Computed values

Cd4S3Te [Cm] by r2SCAN → crystal density 5.046 g/cm3, mean nearest-neighbour distance 2.587 angstrom, cell parameter a 15.79 angstrom, lattice parameter b 4.292 angstrom, lattice parameter c 7.390 angstrom, interaxial angle β in the conventional cell 117.8 °
Pb2TiSnO6 [P4/mmm] by HSE06 → crystal density 8.791 g/cm3, mean nearest-neighbour distance 2.139 angstrom, cell parameter a 5.643 angstrom, lattice parameter c 4.015 angstrom, average bond length from Pb to its 12 closest atoms 2.828 angstrom
Sr3Al3SiGeNbO14 [P3] by r2SCAN → crystal density 4.230 g/cm3, mean nearest-neighbour distance 1.835 angstrom, cell parameter a 8.284 angstrom, lattice parameter c 5.029 angstrom, average bond length from Ge to its 4 closest atoms 1.754 angstrom, average bond length from Si to its 4 closest atoms 1.634 angstrom
ordered In0.25Al0.75Sb0.75As0.25 [P1] by HSE06 → crystal density 4.558 g/cm3, mean nearest-neighbour distance 2.585 angstrom, cell parameter a 7.519 angstrom, lattice parameter b 8.685 angstrom, lattice parameter c 8.685 angstrom, average bond length from Sb to its 4 closest atoms 2.695 angstrom
ordered Cs1.5Rb0.5CaH4 [Amm2] by HSE06 → crystal density 2.944 g/cm3, mean nearest-neighbour distance 2.531 angstrom, cell parameter a 6.481 angstrom, lattice parameter b 6.478 angstrom, lattice parameter c 15.38 angstrom, average bond length from Cs to its 9 closest atoms 3.229 angstrom
SnCdAt4 [P21/m] by r2SCAN+rVV10 → crystal density 7.265 g/cm3, mean nearest-neighbour distance 3.131 angstrom, cell parameter a 7.751 angstrom, lattice parameter b 4.433 angstrom, lattice parameter c 14.47 angstrom, interaxial angle β in the conventional cell 100.1 °
In5GaAl2As8 [Amm2] by HSE06 → crystal density 5.128 g/cm3, mean nearest-neighbour distance 2.521 angstrom, cell parameter a 8.406 angstrom, lattice parameter b 8.400 angstrom, lattice parameter c 11.90 angstrom, average bond length from In to its 4 closest atoms 2.628 angstrom
Hg4Mg2S2Te3Se [P1] by HSE06 → crystal density 6.326 g/cm3, mean nearest-neighbour distance 2.592 angstrom, cell parameter a 7.596 angstrom, lattice parameter b 7.597 angstrom, lattice parameter c 7.605 angstrom, average bond length from Te to its 4 closest atoms 2.806 angstrom
PtCo5Fe3 [Imm2] by PBEsol → crystal density 10.75 g/cm3, mean nearest-neighbour distance 2.453 angstrom, cell parameter a 3.528 angstrom, lattice parameter b 7.583 angstrom, lattice parameter c 7.593 angstrom, average bond length from Co to its 12 closest atoms 2.510 angstrom
ZnCu3Sn3SiP8 [C2] by r2SCAN → crystal density 4.500 g/cm3, mean nearest-neighbour distance 2.312 angstrom, cell parameter a 7.706 angstrom, lattice parameter b 11.03 angstrom, lattice parameter c 7.713 angstrom, interaxial angle β in the conventional cell 90.68 °
Hg2MgSTeSe [Cm] by PBEsol → crystal density 6.441 g/cm3, mean nearest-neighbour distance 2.604 angstrom, cell parameter a 22.39 angstrom, lattice parameter b 4.342 angstrom, lattice parameter c 7.458 angstrom, interaxial angle β in the conventional cell 109.1 °
Sn4Mn4Y2La [Immm] by r2SCAN → crystal density 6.488 g/cm3, mean nearest-neighbour distance 2.899 angstrom, cell parameter a 4.498 angstrom, lattice parameter b 7.670 angstrom, lattice parameter c 15.00 angstrom, average bond length from La to its 6 closest atoms 3.286 angstrom